| Crystal | Space group | Case | Method | Remark | Result | observed |
|---|---|---|---|---|---|---|
| (11$\bar{2}$0)-oriented Al2 O6 W1 surface | P$\bar{3}$1m, trigonal | 9.5 Å thick film | DFT-PBEsol | - | ionization energy 7.44 eV | - |
| (010)-oriented C1 La6 O5 surface | C2/m, monoclinic | 5.5 Å thick film | WC | doubtful: it includes the strain energy of another functional's geometry | surface energy 1.45 J/m2 | - |
| rhombohedral NaNbO$_{3}$ | R3c, rhombohedral | - | hybrid DFT (HSE06) | - | calculated band gap 4.27 eV | NaNbO3 (Pbcm): band gap 3.26 eV |
| In1 Se3 Y1 | R3m, rhombohedral | - | r2SCAN+D3(BJ) | - | volume 28.6 Å³/atom | - |
| Cl5 F1 Mo1 Na2 | Cm, monoclinic | - | DFT (LDA) | doubtful: it includes the strain energy of another functional's geometry | formation energy -1.86 eV/atom | - |
| Bi1 Cl1 Te1 | P6$_{3}$mc, hexagonal | 2D form, thickness of 3 layers | r2SCAN+D3(BJ) | doubtful | electron affinity 4.00 eV | - |
| Cu2 Ge1 Hg1 S3 Se1 | Cm, monoclinic | point defect $\mathrm{Cd_{Hg}}$, substituted fraction x = 1/4 | HSEsol | - | calculated widest gap near the Fermi level 1.034 eV; calculated gap between filled and empty levels 1.034 eV | - |
| Ca2 Ga1 Pt4 Si3 | C222, orthorhombic | - | DFT (r2SCAN) | - | density of states within about 0.4 eV of the Fermi level 0.460 states/eV per atom | - |
| ThRh2B2C | I4/mmm | N substituting for B, 1 in 10 | SevenNet-l3i5 (machine-learned potential) | - | substitution energy 1.63 eV | - |
| B4 Sc1 V1 | P6/mmm, hexagonal | - | DFT-PBEsol | - | volume 8.6 Å³/atom | - |
| NaGaGeO4 | I-4 | Sn substituting for Ga, 1 in 5 | PBEsol+D3(BJ) | doubtful: the moment doesn't fit the electron count, so bands are partly filled on this k-mesh | calculated widest gap near the Fermi level 2.543 eV; calculated gap between filled and empty levels 0.000 eV | - |
| (100)-oriented Co1 Pd1 Pt1 V1 surface | I$\bar{4}$m2, tetragonal | 5.6 Å thick film | DFT (r2SCAN) | doubtful | calculated band gap 0.00 eV | - |